[r²SCAN] SrAg2RhF8 (P2/m, no. 10) (remark: without LO-TO splitting): highest zone-center phonon = 524 cm⁻¹
[HSE06+SOC] Ag2CdSnSe2S2 (Fmm2, no. 42), p-type conduction: Seebeck coefficient at 300 K (doping 1e+18 per cm³) = 484 μV/K, Seebeck coefficient at 300 K (doping 1e+19 per cm³) = 291 μV/K, Seebeck coefficient at 300 K (doping 1e+20 per cm³) = 128 μV/K, Seebeck coefficient at 300 K (doping 1e+21 per cm³) = 69 μV/K
[r²SCAN+U] 4H-BaMnO3 (P63/mmc), at 300 K: lattice thermal conductivity = 6.8 W/(m K), isotopically pure lattice thermal conductivity = 6.8 W/(m K), lattice thermal conductivity in 100 nm grains = 4.4 W/(m K), lattice thermal diffusivity = 2.6 mm²/s, isochoric heat capacity = 2.56 MJ/(m³ K), heat capacity weighted anharmonic linewidth percent of frequency = 1.6
[r²SCAN] Ca2PdF6 (Cmce, no. 64), 300 K: lattice thermal conductivity = 4.0 W/(m K), isotopically pure lattice thermal conductivity = 4.0 W/(m K), lattice thermal conductivity in 100 nm grains = 3.1 W/(m K), lattice thermal diffusivity = 1.5 mm²/s, isochoric heat capacity = 2.66 MJ/(m³ K), heat capacity weighted anharmonic linewidth percent of frequency = 2.9
[HSE06+SOC] Cu2HgO4 (I41/a, no. 88): undoped conductivity over relaxation time (900 K) = 0.00076 ×10¹⁸ per Ω m s
[r²SCAN] Nb2SnC MAX phase (P63/mmc): resistivity at 300 K (a) = 14 μΩ cm, resistivity at 300 K (c) = 31 μΩ cm; vs measured: resistivity = 57.7 μΩ cm (211 MAX phase, 300 K), resistivity = 58 μΩ cm (300 K)
[r²SCAN] marcasite-type sodium superoxide: mean phonon frequency = 298 cm-1, Debye temperature of the mean phonon frequency = 571 K, widest phonon gap = 894 cm-1, zero point energy = 55.4 meV/atom, isochoric specific heat at 298 K = 1.14 J/(g K)
[r²SCAN] Tb4N2Se3 (C2/m): static dielectric constant = 15